Relaxed structures from a DFT study of interstitial N near the interface of amorphous HfO2 on amorphous InGaZn4O7

They can include metastable forms and reference structures, such as a clean host or a free molecule. Learned potentials proposed many of the starting structures, and made any amorphous part.

A periodic cell (Ga22Hf80In22NO314Zn88, charge +1, net moment 2 μB), relaxed in HSE06:
527
Lattice="11 11 0 -11 11 0 0 0 26.5684" pbc="T T T"
O -6.602 8.621 0.121
O 4.403 8.597 0.153
O -0.043 7.107 0.545
O 2.95 6.478 0.628
O -0.031 18.159 0.574
O 2.954 17.49 0.653
In 1.497 2.519 0.839
In 1.424 13.554 0.835
O 6.808 8.939 0.883
O -4.211 8.96 0.902
O -1.277 9.491 0.879
O -1.278 20.519 0.872
Zn 0.166 10.789 1.044
Zn -3.652 7.089 1.104
Zn 0.183 21.805 1.075
O -4.832 5.536 1.315
O -4.881 16.534 1.348
Zn -8.129 8.378 1.432
Zn 2.86 8.365 1.433
Zn -5.1 12.786 1.429
Zn 5.916 12.782 1.413
Zn -3.833 18.146 1.389
O 1.305 4.478 1.452
O -9.122 9.976 1.496
O 1.868 9.964 1.485
O -5.825 10.97 1.508
O 5.164 10.964 1.494
O 1.293 15.509 1.485
In -3.004 10.503 1.571
In 7.978 10.505 1.572
O -0.121 1.595 2.013
Zn 4.358 5.999 1.971
O -0.142 12.59 2.015
Zn 4.423 17.029 1.966
Zn 3.309 11.095 2.136
Zn -0.824 7.913 2.181
Zn -7.662 11.073 2.171
Zn -0.825 18.913 2.212
O -3.179 12.427 2.287
O 7.829 12.43 2.274
Zn -5.447 9.151 2.488
Zn 5.481 9.211 2.528
O -8.367 12.874 2.472
O 2.613 12.888 2.453
O -5.599 14.211 2.608
O 5.397 14.215 2.574
O -2.107 4.115 2.692
Zn -4.089 4.36 2.706
O -2.118 15.114 2.743
Zn -4.09 15.346 2.729
Ga -1.689 2.359 2.762
O -2.564 7.235 2.781
Ga -1.7 13.355 2.781
O -6.755 7.818 2.865
O 4.242 7.798 2.871
O -2.566 18.265 2.853
Zn 1.459 5.163 3.208
Zn 1.478 16.186 3.234
O 3.439 5.421 3.63
O -3.942 9.953 3.569
O 7.045 9.958 3.563
O 3.465 16.433 3.62
Zn 0.993 1.849 3.716
O 0.115 6.504 3.661
Zn 0.99 12.857 3.713
In 3.735 14.218 3.722
O 0.106 17.505 3.683
In -7.263 14.21 3.751
O -0.732 9.168 3.923
O -0.721 20.174 3.924
O -7.008 10.589 4.022
O 4.003 10.566 3.983
In -1.959 5.698 4.127
In -1.965 16.701 4.171
O 1.726 3.53 4.437
Zn -2.78 8.661 4.415
Zn -5.208 11.226 4.401
Zn 5.788 11.248 4.4
O 1.736 14.536 4.443
O -1.033 1.874 4.498
Zn 8.226 8.717 4.497
O -1.026 12.872 4.509
O -3.913 4.877 4.624
Ga 3.632 7.056 4.599
O 2.197 8.35 4.595
O -3.928 15.899 4.641
Ga 3.649 18.071 4.582
O 2.202 19.35 4.601
Zn -0.851 10.937 4.731
Zn 10.163 10.943 4.736
Ga 0.408 7.947 4.777
Ga 0.414 18.949 4.789
O 5.014 13.082 5.036
O -9.716 11.309 5.102
O 1.299 11.314 5.091
O -5.982 13.084 5.054
Ga -8.254 10.035 5.181
Ga 2.752 10.035 5.159
Zn -4.638 14.378 5.516
Zn 6.365 14.37 5.506
O -2.719 7.189 5.669
O -5.941 7.397 5.705
O 5.049 7.4 5.71
O -2.722 18.201 5.704
Zn 1.048 4.685 5.92
O -0.955 4.959 5.859
Zn 1.049 15.68 5.933
O -0.957 15.957 5.888
Zn -1.427 3.061 6.097
Zn -4.473 6.147 6.088
O -2.09 10.428 6.125
O 8.894 10.4 6.101
Zn -1.425 14.055 6.11
Zn -4.48 17.159 6.113
O 2.372 6.083 6.295
O 2.364 17.08 6.306
O -4.978 10.858 6.387
O 6.02 10.861 6.38
O 0.081 7.929 6.577
O 0.081 18.936 6.585
Ga 1.194 1.351 6.658
Ga 1.202 12.349 6.65
O -3.226 13.429 6.746
O 7.778 13.42 6.733
Zn -5.633 8.991 6.765
Zn 5.356 8.995 6.769
Zn -6.321 12.31 6.782
Zn 4.68 12.319 6.776
O 0.468 2.994 6.929
O -7.686 9.519 6.892
O 3.316 9.535 6.876
Ga 7.694 11.512 6.945
O 0.47 13.987 6.934
O -5.639 15.524 6.913
O 5.364 15.519 6.901
Ga -3.307 11.519 6.952
In -1.536 6.569 7.324
In -1.536 17.571 7.347
Zn -0.807 9.566 7.366
O -8.144 12.135 7.415
O 2.864 12.148 7.417
Zn -0.808 20.567 7.372
Zn 3.705 5.302 7.507
Zn 3.708 16.302 7.5
Zn 1.977 7.641 7.57
Zn 1.983 18.644 7.574
O 0.107 0.301 7.712
O 0.141 11.286 7.716
O -3.365 5.536 7.995
O -3.367 16.534 8.012
O -4.652 8.352 8.37
O 6.344 8.351 8.371
In -4.418 14.671 8.441
In 6.584 14.674 8.436
Ga -8.326 10.461 8.478
Ga 2.672 10.465 8.47
O -5.753 13.031 8.513
O 5.255 13.032 8.507
Zn 0.644 3.892 8.727
O -0.32 5.577 8.735
O -1.601 8.394 8.749
Zn 0.65 14.893 8.731
O -0.315 16.578 8.748
O 1.479 9.085 8.84
O -3.294 11.27 8.759
O 7.712 11.264 8.751
O -1.603 19.396 8.757
O 1.465 20.093 8.84
O 2.61 4.152 8.915
O 3.497 6.898 8.869
O 2.616 15.153 8.915
O 3.5 17.901 8.869
Zn -7.675 13.36 9.219
Zn 3.328 13.359 9.215
Ga 0.253 0.923 9.448
Ga 0.259 11.924 9.447
Zn -6.361 8.36 9.481
Zn 4.635 8.36 9.481
In -4.254 6.471 9.617
O -6.802 10.256 9.608
O 4.2 10.257 9.601
Zn -5.252 11.541 9.622
Zn 5.75 11.541 9.616
In -4.259 17.466 9.63
O -0.303 2.591 9.819
In 7.708 9.349 9.805
In -3.287 9.351 9.802
O -8.948 11.774 9.835
O 2.057 11.773 9.837
O -0.301 13.591 9.818
O -5.645 15.907 10.048
O 5.362 15.908 10.039
In -0.056 8.943 10.283
In -0.059 19.945 10.293
O -0.869 10.872 10.386
O 10.128 10.874 10.392
Zn -2.741 12.364 10.437
Zn 8.264 12.361 10.432
O -3.631 14.132 10.413
O 7.372 14.13 10.406
In 3.308 5.514 10.464
Ga -0.722 5.93 10.466
In 3.314 16.515 10.462
Ga -0.721 16.929 10.477
O -2.568 6.125 10.882
O -4.93 7.996 10.867
O 6.064 7.996 10.87
O -2.567 17.126 10.892
O -6.924 13.095 11.05
O 4.08 13.096 11.046
O 0.52 7.134 11.069
O -4.088 10.987 11.095
O 6.912 10.989 11.09
O 0.517 18.138 11.081
Zn -5.43 14.356 11.373
Zn 5.573 14.356 11.367
O -2.063 8.87 11.485
In -7.668 10.991 11.538
In 3.335 10.989 11.534
O -2.067 19.873 11.492
Zn -2.572 4.276 11.636
Zn -2.573 15.276 11.643
O -0.575 4.563 11.714
O -0.574 15.561 11.722
Zn -0.231 2.633 11.776
Zn -0.232 13.632 11.775
O -9.399 9.82 11.941
O 1.602 9.818 11.937
O 2.305 4.612 12.089
O 3.708 6.926 12.069
O 2.307 15.613 12.086
O 3.709 17.929 12.063
Zn 2.051 7.966 12.166
Zn -1.575 10.623 12.235
Zn 9.425 10.624 12.243
Zn 2.054 18.968 12.172
O -1.917 12.605 12.293
O 9.083 12.605 12.293
Zn -8.25 13.68 12.409
Zn 2.75 13.68 12.402
Zn -2.702 7.395 12.546
Ga -5.835 7.958 12.572
Ga 5.163 7.958 12.578
O -6.29 9.746 12.591
O 4.715 9.748 12.59
Zn -2.697 18.395 12.554
Zn -4.631 10.792 12.942
Zn 6.374 10.791 12.94
O 1.023 1.846 12.982
O 1.023 12.844 12.978
Zn 0.555 5.455 13.077
Zn 0.558 16.457 13.082
O -5.854 15.021 13.178
O 5.145 15.019 13.173
O -4.462 7.038 13.424
O 6.54 7.037 13.427
O 3.721 11.949 13.457
O -7.277 11.95 13.461
O -2.82 4.108 13.562
Zn 3.484 5.115 13.633
O -2.818 15.108 13.567
Zn 3.481 16.11 13.636
Zn -9.953 10.874 13.698
Zn 1.046 10.872 13.691
O 1.385 7.13 13.775
O -4.46 12.624 13.783
O 6.541 12.622 13.783
O 1.391 18.132 13.782
O -1.456 6.667 13.885
O -0.801 9.983 13.878
Ga -2.732 13.279 13.858
Ga 8.266 13.278 13.856
O -1.451 17.668 13.893
O -0.797 20.982 13.885
Zn -4.511 5.095 13.976
Zn -4.507 16.093 13.983
Zn -0.263 8.131 14.328
O -3.84 9.599 14.287
O 7.169 9.6 14.289
Zn -0.256 19.13 14.336
O 2.956 3.209 14.414
O 2.953 14.207 14.408
O -0.073 4.275 14.645
Zn -6.931 10.27 14.609
Zn 4.071 10.271 14.607
O -0.069 15.276 14.647
O -6.492 8.209 14.727
O 4.51 8.211 14.726
Hf -6.192 13.242 14.681
Hf 4.806 13.242 14.677
O -8.821 9.737 14.905
O 2.18 9.738 14.899
Hf 1.135 2.7 14.991
Hf 1.133 13.697 14.987
O -1.705 12.537 15.185
O 9.293 12.534 15.183
Hf -1.726 5.268 15.349
O 3.097 5.769 15.447
Hf 2.566 7.725 15.415
Hf -2.266 10.339 15.371
Hf 8.742 10.337 15.379
Hf -1.718 16.268 15.359
O 3.095 16.764 15.45
Hf 2.573 18.722 15.424
Hf -4.499 7.852 15.523
Hf 6.509 7.854 15.521
O -3.739 5.902 15.615
O -10.035 11.869 15.609
O 0.965 11.865 15.601
O -3.73 16.905 15.619
O -6.234 11.697 16.02
O 4.773 11.696 16.016
O -5.891 14.779 16.043
O 5.096 14.774 16.041
O -2.536 8.355 16.105
O -2.528 19.355 16.115
O -2.812 3.775 16.239
O 0.633 7.958 16.154
O -2.805 14.777 16.246
O 0.638 18.956 16.165
O -3.471 11.471 16.549
O -0.766 10.009 16.622
O 7.542 11.465 16.566
O -0.759 21.009 16.635
O 1.828 3.318 16.816
O 1.824 14.312 16.815
Hf -9.699 10.278 16.869
Hf 1.293 10.279 16.863
O -5.622 6.566 17.019
O 5.385 6.566 17.013
O -5.134 9.102 17.007
O 5.871 9.105 17.002
Hf 3.384 4.634 17.119
O -1.189 6.033 17.136
Hf 3.378 15.628 17.124
O -1.182 17.034 17.147
O -8.106 8.764 17.197
O 2.888 8.759 17.191
Hf -2.274 13.074 17.222
Hf 8.732 13.082 17.218
Hf -4.415 4.713 17.372
Hf -4.408 15.72 17.375
Hf -0.924 8.045 17.451
Hf -0.914 19.044 17.463
Hf -5.159 11.067 17.662
Hf 5.845 11.072 17.663
O -0.755 3.51 18.053
O -9.07 11.698 18.084
O 1.927 11.695 18.082
O -0.755 14.514 18.065
Hf -6.53 7.924 18.185
Hf 4.473 7.93 18.167
O -0.867 1.037 18.31
O 2.976 6.215 18.328
O -0.861 12.036 18.299
O 7.236 13.842 18.328
O -3.763 13.86 18.329
O 2.969 17.219 18.326
Hf 0.9 2.301 18.517
Hf 0.898 13.301 18.519
O -6.12 15.26 18.5
O 4.874 15.253 18.5
O 0.302 9.389 18.642
O -3.33 5.796 18.748
O 0.314 20.391 18.657
O -3.323 16.825 18.766
O -2.264 8.652 18.915
O 4.718 9.877 18.95
O -2.261 19.655 18.927
O -6.271 9.872 18.966
O -3.515 11.273 19.006
O 7.476 11.255 19.032
O 2.31 3.783 19.221
Hf -1.457 5.089 19.185
O -5.916 12.476 19.207
O 5.08 12.48 19.21
O 2.31 14.791 19.22
Hf -1.454 16.082 19.201
O 0.308 6.851 19.351
O 0.303 17.868 19.383
Hf -1.649 10.593 19.559
Hf 9.351 10.6 19.562
O -5.377 7.414 19.836
O 5.624 7.426 19.824
Hf 1.842 5.656 20.079
Hf -6.821 14.213 20.081
Hf 4.174 14.218 20.088
Hf 1.855 16.673 20.082
Hf -3.35 7.668 20.288
Hf 7.656 7.654 20.274
Hf -3.802 12.963 20.304
Hf 7.192 12.965 20.313
O -2.357 3.603 20.375
Hf 1.043 8.74 20.361
O -2.357 14.615 20.372
Hf 1.048 19.751 20.382
O 0.614 1.976 20.521
Hf 4.329 10.956 20.536
O 0.613 12.985 20.523
O 2.739 7.55 20.634
O -8.614 10.296 20.567
O 2.377 10.28 20.553
Hf -6.653 10.954 20.554
O 2.744 18.565 20.632
O -0.071 4.654 20.727
O -0.065 15.664 20.743
O -2.027 12.1 20.839
O -2.019 6.385 20.916
O 8.966 12.091 20.865
O -2.029 17.382 20.958
O -0.138 10.313 21.051
O -5.112 14.382 21.104
O 5.888 14.399 21.103
O -0.126 21.335 21.054
O 3.557 4.974 21.199
O 3.306 12.645 21.167
O -7.676 12.651 21.172
O 3.564 15.993 21.188
O -2.661 9.492 21.284
O 8.383 9.471 21.326
O -4.848 11.5 21.427
O 6.13 11.5 21.426
Hf -1 2.715 21.566
Hf 4.643 7.377 21.634
Hf -1.011 13.709 21.581
Hf -6.32 7.375 21.67
Hf -9.417 11.701 21.837
Hf 1.562 11.682 21.822
O -6.289 9.43 21.893
O 4.684 9.427 21.873
O -0.054 7.961 22.069
O 6.687 8 22.146
O -0.103 19.001 22.125
O -4.296 7.958 22.156
O 1.388 5.917 22.311
O 1.391 16.954 22.323
Hf -0.79 5.874 22.449
Hf -0.756 16.86 22.455
O 5.767 5.875 22.596
O -3.127 13.524 22.647
O -5.29 5.869 22.657
Hf -4.401 10.015 22.699
Hf 6.535 10.063 22.742
O 7.83 13.505 22.671
Hf -1.119 9.831 22.846
Hf 9.859 9.907 22.813
O 1.689 3.218 22.943
O -0.16 12.148 22.938
O -0.173 1.095 22.954
O -9.338 9.716 23.008
O 1.619 9.705 23.001
O 1.766 14.291 23.004
Hf -4.463 15.027 22.956
Hf 6.544 15.062 22.957
Hf 2.91 4.644 23.135
O -0.727 3.92 23.192
O -0.701 14.935 23.204
Hf 2.992 15.709 23.152
O 3.571 7.253 23.349
O -2.738 5.487 23.405
O 3.549 18.265 23.363
Hf 1.536 7.688 23.456
O -2.716 10.864 23.548
O -2.737 16.497 23.476
Hf 1.524 18.721 23.472
O 8.257 10.872 23.563
O -6.402 14.484 23.609
O 4.634 14.472 23.631
O -2.17 8.254 23.79
O -8.616 11.99 23.775
O 2.346 11.985 23.767
Hf 7.003 7.044 23.95
Hf -3.895 7.063 24.097
O -2.298 19.27 24.054
O 5.732 11.537 24.211
O -5.263 11.6 24.237
Hf 0.525 2.446 24.492
O -0.035 6.709 24.482
O 5.954 8.834 24.494
O -4.943 8.883 24.491
Hf 0.584 13.449 24.482
O -0.044 17.744 24.522
Hf -3.234 12.482 24.642
O -0.215 9.645 24.736
Hf 7.742 12.505 24.657
O -0.186 20.674 24.716
O 2.469 5.675 24.849
Hf 4.057 12.875 24.846
Zn -1.86 4.133 24.891
Hf -6.921 12.889 24.851
O -3.892 14.499 24.914
Zn -1.844 15.078 24.892
O 2.472 16.671 24.881
Hf -9.113 10.444 24.997
Hf 1.836 10.421 24.986
O 7.2 14.585 24.954
O -1.466 2.071 25.105
O -1.453 13.11 25.105
O 5.644 6.121 25.244
O -5.407 6.115 25.26
O 2.176 8.405 25.261
O 2.143 19.415 25.288
Hf -7.09 7.163 25.469
Hf 3.923 7.172 25.456
O 2.389 2.905 25.568
Hf -1.152 8.083 25.646
O 2.454 13.847 25.623
O -0.015 4.093 25.725
O 3.67 11.001 25.729
O 0.115 15.047 25.746
Hf -1.061 19.208 25.664
O -7.314 11.032 25.757
O -2.806 6.973 25.905
O 0.833 0.87 26.041
Hf 5.549 10.162 26.049
O 0.819 11.869 26.037
Hf -5.422 10.175 26.058
N -2.679 17.584 26.203
O 7.28 11.348 26.3
O -3.699 11.375 26.307
O 5.179 13.559 26.332
Zn -5.09 15.387 26.255
Zn 5.92 15.392 26.256
Hf 1.091 5.637 26.382
O -5.926 13.616 26.402
O -2.349 16.433 26.45
Hf 1.1 16.663 26.411
